{"compound": "SnSe", "system": "sheet, on the lattice of GeSe", "method": "PBE", "⟨d_NN⟩ [Å]": 2.728, "z_max − z_min of the atomic positions [Å]": 3.272}